Computed values

Hf4CS in P63/mmc by DFT (r2SCAN) → volume 18 Å³ per atom
YAgSn2 in P4/mmm by DFT (r2SCAN) → volume 23 Å³ per atom